Simulation summary

Within SOGGA, RbSc<sub>5</sub>SeTe<sub>7</sub> (#8) (remark: doubtful: it includes the strain energy of another functional's geometry) is found to have an energy of mixing from RbSc5Te8 and RbSc5Se8 in the C2/m structure of -2.511 meV/atom.
a (1 1 0)-oriented CuPt<sub>5</sub> surface (#12) (film thickness 10.7 Å) was studied in DFT (PBEsol), where its surface energy equals 2.15 J/m².